Calculated properties

ZrMo6S8 (P1), gap: G0W0, wavelength: 589, thickness: 100 by r²SCAN with independent particles and G0W0's gap, where absorption reaches 1 per μm (remark: by direct transitions alone, 0.16 eV above the indirect gap) => optical absorption edge taken at α = 1 μm⁻¹ 1.06 eV
Hf4 Pt5 S20 Sn1 (P2/m) by MPB, on r²SCAN+rVV10 with the gap of HSE06 => minimum pitch between two waveguides at 1310 nm 855 nm
Y8P3S4 (C2/m) by Meep, on r²SCAN => wire grid polarizer contrast ratio at 365 nm 14.1 dB, TM transmittance of the wire-grid polarizer at 365 nm 69 %
Ba1 La1 O6 Sc1 Zr1 (Pmc21) by HSE06 => calculated electronic band gap 5.13 eV
Li5V3O8 (C2/m) by r²SCAN+U, Reuss's bound at 300 K => bulk modulus at 300 K (Reuss average, r2SCAN+U) 112.2 GPa
Co4 Fe1 Ni3 (I4/mmm) by r2SCAN => mean atomic volume 10.8 A^3/atom
K1 O6 Te2 (C2/m) by r2SCAN => ρ 4.97 g/cm3, E_hull (compound itself excluded from the hull) -36 meV atom⁻¹, cohesive energy 3.76 eV/atom
As1 S3 Sc4 (I4/mmm) by r2SCAN => shear elastic modulus 61 GPa, E-modulus 153 GPa
HfOs2Ir2Ga3 (R3m) by PBEsol => shear elastic modulus 100 GPa, E-modulus 266 GPa
Al3 As8 Ga5 (P-4) by HSEsol => static dielectric constant κ 11.6
Nd1 O3 Sr2 (Immm) by r²SCAN+rVV10 => 633 nm reflectivity contrast between light polarizations 41 points, mean imaginary relative permittivity ε″ due to interband transitions in the 800–2500 nm range 0.4, volume-normalized absorption cross-section of a small spherical particle in water, averaged over λ = 700–1350 nm 45.2 μm² per μm³, volume-normalized absorption cross-section of a small spherical particle in water, averaged over λ = 400–700 nm 19.8 μm² per μm³
Fe5 O6 (P21/c), element: Fe by PBEsol+U+V => average U value from linear response theory 6.56 eV, linear-response inter-site V averaged over the ligands 0.77 eV, fraction of d character at the top of the valence band in PBEsol+U+V 27 %
Ag1 Bi2 S3 Se2 Sn1 Tl1 (R3m) by r²SCAN+rVV10 => mean atomic volume 25.3 A^3/atom
As2 Pt2 Sr1 (Pbcn), temperature: 600, bands: hse06, carriers: electrons, doping: 19 by phonons at Γ and the response to a field (r²SCAN) => ε_s (AMSET input) 21.7, ħω_po 13 meV
Ba6 Pd1 Rb2 (P-3m1), start: r²SCAN by G0W0 from r²SCAN => inelastic lifetime τ of 2 eV electrons in the G0W0 approximation 2.3 fs, inelastic mean free path of electrons at 2 eV from one-shot GW 0.4 nm, G0W0 quasiparticle lifetime of holes 2 eV below the Fermi level 1.6 fs, hot-hole inelastic mean free path λ_h at 2 eV from one-shot GW 0.5 nm, inelastic mean free path of electrons at 5 eV from one-shot GW 0.2 nm
Be2 C2 Nb1 (P-3m1), spin-orbit: if heavy by linear response in r²SCAN => electron-phonon coupling strength from r²SCAN with any correction for spin-orbit interaction 0.63
Ba3Bi2O6 (I4/mmm) by a photodiode's simulation (drift-diffusion, with HSE06's gap and AMSET on r²SCAN's bands) => photodiode 3 dB bandwidth 6.74 GHz, bandwidth-efficiency product 6.37 GHz, saturation current density J_sat 5230.6 A/cm², QE at 580 nm 95 %
Th2 Zn17(0001) surface (R-3m), same orientation, cut at a different position by r2SCAN => surface formation energy 1.31 J/m^2
Hf3CN (R3m) by r2SCAN => formation enthalpy -1.28 eV/atom
Ca4 F1 N2 (P4/mmm) by r2SCAN => bulk elastic modulus 74 GPa
MgSc2WN4 (P63/mmc) by r2SCAN => ρ 6.92 g/cm3, cohesive energy 6.10 eV/atom
silver zinc tin sulfide (I-42m) by HSE06 => formation enthalpy -0.49 eV/atom
C1 Ti1 W7 (P4/mmm) by r2SCAN => formation enthalpy -0.14 eV/atom
Co1 Ni4 Ta2 (C2/m) by PBEsol => net magnetization 0.00 μB per atom